optB88-vdW run on Ba2MgCu [R3m] finished: N(E) within ~0.2 eV of E_F = 0.911 states/eV per atom, avg. Fermi velocity v_F = 3.464 10⁵ m/s, intraband plasma frequency ω_p (isotropic average) = 3.323 eV, ħω_p,ab = 3.578 eV, c-axis Drude plasma frequency = 2.743 eV, direction-averaged ρλ = 22.70 10⁻¹⁶ Ω m²
r2SCAN+D3(BJ) run on WVS3Se [P3m1, #156] finished: cell volume per atom = 18 Å³/atom
r2SCAN+SOC run on LaPdSi [I41md], +1.5% uniaxial strain along [110] finished: N(E) within ~0.2 eV of E_F = 0.581 states/eV per atom, energy difference ΔE with respect to the unstrained lattice = 1.309 meV/atom, tension-positive uniaxial stress = 1.278 GPa
MACE-MPA-0 (machine-learned potential) run on RbScTe2 [P6_3/mmc, #194] finished: E_form = -1.3 eV per atom
DFT (LDA) run on MgCdSi2P4 [I-4, #82], +2.4% equibiaxial strain in (001) finished: energy difference ΔE with respect to the unstrained lattice = 6.535 meV/atom, mean in-plane normal stress in the tension-positive convention = 2.038 GPa
DFT-r2SCAN run on La2Fe2AlSiC [Cm, #8] finished: cell volume per atom = 18 Å³/atom
GAM run on Fr2AgBiBr3Cl3 [Fmm2] finished: harmonic mean of the directional hole effective masses = 0.449 m₀
GFN1-xTB (tight binding) run on ordered In0.8Al0.2P [R3m, #160] finished: cell volume per atom = 25 Å³/atom